Si3H8 adsorbed on the Si-terminated Mo3Si(110) surface pre-covered by 14.8 F nm⁻², simulation cell of 1.35 nm² in the surface plane
functional: r2SCAN+rVV10//rev-vdW-DF2
remark: the same calculation in rev-vdW-DF2 missed its lab check on clean surfaces; the surface itself rearranges; the layer rearranges into a lower form than its reference; it may split as it lands; may include a further rebuilding of the surface
adsorption energy (negative if bound): -0.43 eV

Ru(EtCp)2 adsorbed on Ru(10-15) precovered with 1.2 (EtCp) per nm², 1.69 nm² cell
functional: optB88-vdW//rev-vdW-DF2
remark: the same calculation in rev-vdW-DF2 missed its lab check on clean surfaces; an adsorbate's ring lies on the surface, and has nearly left its metal; an adsorbed state may be short-lived
adsorption energy (negative if bound): -2.59 eV
change in adsorption energy from the clean surface (positive if weaker): 0.27 eV

MoO2I2* on CH3-precovered Mo(110), 7.1 CH3 nm⁻², simulation cell of 1.12 nm² in the surface plane
functional: rev-vdW-DF2
remark: this method missed its lab check on clean surfaces
adsorption energy (negative if bound): -3.32 eV

atomic N adsorbed on GaN(0001), with three F for every four top Ga atoms, θ = 0.95 nm⁻²
functional: r2SCAN+rVV10
remark: not checked against measurements; the slab has an unscreened polarization field; a bond of the surface opens
adsorption energy (negative if bound): -2.07 eV
adsorption energy (against half a free N2 molecule): 2.73 eV

adsorbed Si2H6 on NiSi(111) (mixed Ni/Si termination, CH2CHCH2 precoverage 1.7 nm⁻²), simulation cell of 1.16 nm² in the surface plane
functional: optB88-vdW//rev-vdW-DF2
remark: the same calculation in rev-vdW-DF2 missed its lab check on clean surfaces; an adsorbed state may be short-lived; it may split as it lands
adsorption energy (negative if bound): -0.57 eV

Pt(MeCp)Me3 adsorbed on bare monoclinic HfO2(001), intact molecule, surface coverage 0.95 nm^-2
functional: rev-vdW-DF2//r2SCAN+rVV10
remark: not checked against measurements; partly dissociated, with a bond stretched by over 18%; the surface is metastable, as it has a lower form; a bond of the surface opens
adsorption energy (negative if bound): -1.98 eV

acetylacetone (enol) adsorbed on bare 4H-SiC(11-20), intact molecule, surface coverage 0.93 nm^-2
functional: HSE06-D3//r2SCAN+rVV10
remark: the same calculation in r2SCAN+rVV10 missed its lab check; at best metastable, as a reacted form is lower in r2SCAN+rVV10
adsorption energy (negative if bound): -4.04 eV

Al(CH3)3 adsorbed on Rh(211) precovered with 7.5 CH3 per nm², 1.07 nm² cell
functional: optB88-vdW//rev-vdW-DF2
remark: the same calculation in rev-vdW-DF2 missed its lab check on clean surfaces; an adsorbed state may be short-lived; it may split as it lands
adsorption energy (negative if bound): -0.62 eV

hexafluoroacetylacetone (enol) adsorbed on hydroxylated bixbyite In2O3(111), with 3.4 bridging OH per nm², intact molecule, surface coverage 0.56 nm^-2
functional: RPBE-D3//r2SCAN+rVV10
remark: not checked against measurements; at best metastable, as a reacted form is lower in r2SCAN+rVV10
adsorption energy (negative if bound): -0.43 eV

atomic I adsorbed on Ru/Si-terminated CsCl-type RuSi(110) precovered with 5.1 I per nm², simulation cell of 0.97 nm² in the surface plane
functional: rev-vdW-DF2
remark: this method missed its lab check on clean surfaces
adsorption energy (negative if bound): -1.98 eV
change in adsorption energy from the clean surface (positive if weaker): 0.74 eV

atomic F adsorbed on Si-terminated C54-TiSi2(111) precovered with 15.4 F per nm², simulation cell of 1.36 nm² in the surface plane
functional: RPBE//rev-vdW-DF2
remark: the same calculation in rev-vdW-DF2 missed its lab check on clean surfaces; the surface itself rearranges; the layer rearranges into a lower form than its reference; an adsorbed state may be short-lived; the layer has a lower arrangement that the search missed; may include a further rebuilding of the surface
adsorption energy (negative if bound): -4.53 eV

SiMe2(NMe2)2 adsorbed on bare wurtzite ZnO(10-10), intact molecule, surface coverage 0.75 nm^-2
functional: ωB97M-V//r2SCAN+rVV10
remark: not checked against measurements
adsorption energy (negative if bound): -2.18 eV